DFT results

1. tetragonal Li4Ag2BiSb (P-4m2): AM05 (remark: doubtful: it includes the strain energy of another functional's geometry) enthalpy of mixing ΔH_mix from the F-43m end members Li2AgBi and Li2AgSb 2.139 meV atom⁻¹